crystal, system, method, remark, result
"interface of MgTe0.1875S0.8125 with MgSe0.5S0.5, coherently strained to (001)-oriented InP", -, HSE06+SOC, -, conduction-band offset (MgSe0.5S0.5 minus MgTe0.1875S0.8125) -0.090 eV; valence-band offset (MgTe0.1875S0.8125 minus MgSe0.5S0.5) 0.603 eV; calculated bandgap of MgTe0.1875S0.8125 3.276 eV; calculated bandgap of MgSe0.5S0.5 3.788 eV
fcc nickel(100)/tetragonal praseodymium oxychloride (001) interface, -, r²SCAN+rVV10 with HSE06 band edges, this method failed a lab check: a barrier's change between two metals on one substrate; 4f levels left out, n-type Schottky barrier height 2.12 eV; p-type Schottky barrier height 3.78 eV
Ag3In/silicon(001) contact, -, r²SCAN with HSE06 band edges, this method failed its lab check, n-type Schottky barrier height 0.71 eV; p-type Schottky barrier height 0.41 eV
Pnma GeSe(100) on P63/mmc MoTe2(0001), -, r²SCAN+rVV10, -, interfacial work of separation 0.36 J m⁻²; minimum atom–atom distance between film and substrate 3.55 angstrom; interface dipole 0.06 eV
titanium nitride (001)–zirconium silicate (101) (zircon type) interface, -, r²SCAN+rVV10 with HSE06 band edges, -, n-type Schottky barrier height 2.31 eV
aluminum(001)–yttrium oxyfluoride (0001) (rhombohedral oxyfluoride type) interface, -, r²SCAN+rVV10 with HSE06 band edges, -, n-type Schottky barrier height 2.29 eV
tetragonal rubidium tetrafluoroaluminate (100)/fergusonite neodymium niobate (110) heterointerface, -, r²SCAN+rVV10 with HSE06 band edges, 4f levels left out, valence-band offset (RbAlF4 minus NdNbO4) -3.88 eV; conduction-band offset (RbAlF4 minus NdNbO4) 0.60 eV
ML hafnium diselenide supported on aluminum(100), -, r²SCAN+rVV10 with HSE06 band edges, "this method failed a lab check: a barrier's change between two contacts, against spectra", n-type Schottky barrier height 0.272 eV; p-type Schottky barrier height 0.864 eV
crystalline Nb3TaC4 on amorphous Al2O3 with 7 O/nm² between them, -, r²SCAN, a learned potential made the glass, metal work function after separation from the dielectric 5.189 eV
ML tungsten disulfide with a Hf0.9Al0.1O1.95 overlayer, -, r²SCAN with hybrid band edges, a learned potential made the glass; this method failed its lab check, conduction band offset (Hf0.9Al0.1O1.95 relative to WS2) 1.773 eV; valence band offset (hole barrier) 2.205 eV
SnS2 on HfNCl, -, r²SCAN+rVV10 with HSE06 band edges, this method failed a lab check: barrier for holes, valence-band offset (HfNCl minus SnS2) -0.086 eV
Hf3Sn on amorphous Al2O3, -, r²SCAN with HSE06 band edges, a learned potential made the glass; doubtful, p-type Schottky barrier height 4.676 eV
"interface of In0.875Al0.125As0.5625P0.4375 with Al0.625In0.375As, coherently strained to (001)-oriented InP", -, HSE06+SOC, -, conduction-band offset (Al0.625In0.375As minus In0.875Al0.125As0.5625P0.4375) 0.490 eV; valence-band offset (In0.875Al0.125As0.5625P0.4375 minus Al0.625In0.375As) 0.084 eV; calculated bandgap of In0.875Al0.125As0.5625P0.4375 1.036 eV; calculated bandgap of Al0.625In0.375As 1.611 eV
Cd on InAlP2(001), -, r²SCAN, -, specific interface energy γ_i 0.49 J m⁻²
Pd3Mn/hafnium oxide, -, r²SCAN, a learned potential made the glass; this method failed a lab check: effective work function on HfO₂, eWF 4.646 eV
cubic germanium(111) grown on indium monoselenide (0001) [P63/mmc], -, r²SCAN+rVV10, -, minimum atom–atom distance between film and substrate 3.40 angstrom
cubic TbHg(110) grown on trigonal Mg3Nb6O11(11-20), -, r²SCAN+rVV10, -, minimum atom–atom distance between film and substrate 2.13 angstrom; interface dipole 0.22 eV
In3Mo/silica, -, r²SCAN, a learned potential made the glass, eWF 4.179 eV; metal work function after separation from the dielectric 4.124 eV; work per unit area to separate the interface without relaxation 0.081 J m⁻²
ML molybdenum ditelluride with a magnesium oxide overlayer, -, r²SCAN with hybrid band edges, a learned potential made the glass; this method failed its lab check, conduction band offset (MgO relative to MoTe2) 2.377 eV; valence band offset (hole barrier) 1.91 eV
potassium/boron phosphide (001) contact, -, r²SCAN with HSE06 band edges, this method failed a lab check: a barrier's change between two contacts on one III–V crystal; this method failed a lab check: a barrier's change between two nitrides or other such compounds on Si or Ge, n-type Schottky barrier height 1.60 eV; p-type Schottky barrier height 0.34 eV
Se in place of Ge or Si at the interface of CoSi2(001) on Si0.5Ge0.5(001), 0.81×10¹⁴ per cm², r²SCAN, an idealized interface; this method failed its lab check, change in n-type Schottky barrier height (doped − undoped) -0.18 eV
cubic tantalum nitride (100) grown on tetragonal tantalum dioxide (110), -, r²SCAN+rVV10, -, interfacial work of separation 1.87 J m⁻²; minimum atom–atom distance between film and substrate 1.97 angstrom; contact potential difference Φ(TaN) − Φ(TaO2) -1.11 eV
Nb(110) on V2C(111) (ζ-Fe2N structure), -, r²SCAN+rVV10, -, interfacial work of separation 4.29 J m⁻²; work of adhesion (limited to the metal's work of cohesion) 4.29 J m⁻²; Young–Dupré contact angle 43 degrees; interface distance d_int 1.49 angstrom
NaCl-type ThGe(100)/hexagonal cadmium sulfide (10-10) interface, -, r²SCAN+rVV10 with HSE06 band edges, this method failed a lab check: a barrier's change between two metals on one substrate, n-type Schottky barrier height 0.16 eV; p-type Schottky barrier height 2.03 eV
"interface of In0.1875Al0.8125As0.3125P0.5Sb0.1875 with In0.3125Al0.6875As0.8125P0.1875, coherently strained to (001)-oriented GaAs", -, HSE06+SOC, -, conduction-band offset (In0.3125Al0.6875As0.8125P0.1875 minus In0.1875Al0.8125As0.3125P0.5Sb0.1875) 0.097 eV; valence-band offset (In0.1875Al0.8125As0.3125P0.5Sb0.1875 minus In0.3125Al0.6875As0.8125P0.1875) 0.056 eV; calculated bandgap of In0.1875Al0.8125As0.3125P0.5Sb0.1875 1.664 eV; calculated bandgap of In0.3125Al0.6875As0.8125P0.1875 1.817 eV
"interface of Hg0.1875Zn0.5Mg0.3125S0.25Te0.75 with zinc telluride, coherently strained to (001)-oriented ZnTe", -, HSE06+SOC, -, conduction-band offset (ZnTe minus Hg0.1875Zn0.5Mg0.3125S0.25Te0.75) 0.680 eV; valence-band offset (Hg0.1875Zn0.5Mg0.3125S0.25Te0.75 minus ZnTe) -0.253 eV; calculated bandgap of Hg0.1875Zn0.5Mg0.3125S0.25Te0.75 1.561 eV; calculated bandgap of ZnTe 1.989 eV
S in place of Si at the interface of Er3Si5(0001) on Si(111), 0.65×10¹⁴ per cm², r²SCAN, an idealized interface; this method failed its lab check, interface segregation energy E_seg with respect to bulk Si -2.01 eV; ΔE_seg (Er3Si5 bulk → interface) 1.18 eV; change in n-type Schottky barrier height (doped − undoped) -0.01 eV
β-Ta2N(10-10) grown on β-NaN3(01-12), -, r²SCAN+rVV10, -, minimum atom–atom distance between film and substrate 1.95 angstrom; interface dipole 1.13 eV
hexagonal niobium nitride (10-10)/cubic iron monosilicide (100) interface, -, r²SCAN+rVV10 with HSE06 band edges, this method failed a lab check: a barrier's change between two metals on one substrate, n-type Schottky barrier height 0.80 eV; p-type Schottky barrier height 0.66 eV
ZrGa on GaSb(001), -, r²SCAN with HSE06 band edges, this method failed its lab check, n-type Schottky barrier height 0.36 eV; p-type Schottky barrier height 0.17 eV
palmierite-type barium orthovanadate (01-12)/orthorhombic palladium disulfide (001) heterointerface, -, r²SCAN+rVV10 with HSE06 band edges, -, valence-band offset (Ba3V2O8 minus PdS2) -1.81 eV; conduction-band offset (Ba3V2O8 minus PdS2) 2.63 eV
silica(001) [I-42d]/cubic sodium chloride (100) heterointerface, -, r²SCAN+rVV10 with HSE06 band edges, -, valence-band offset (SiO2 minus NaCl) -2.07 eV; conduction-band offset (SiO2 minus NaCl) -0.93 eV